Computed values

monoclinic Pd2InF8 (C2/m, #12) by DFT (LDA) (remark: without LO-TO splitting) -> highest Γ-point phonon frequency 598 cm-1
tetragonal MgRh2Al (P4/mmm, #123) by DFT-r2SCAN -> E_f -0.89 eV/atom
monoclinic V4Rh (C2/m, #12) by DFT (LDA) (remark: doubtful: it includes the strain energy of another functional's geometry) -> E_f -0.22 eV/atom
tetragonal PdNiIn (P4/nmm, #129) by DFT-PBEsol -> frequency of the lowest Γ-point optical mode (negative values denote imaginary frequencies) 68.58 cm-1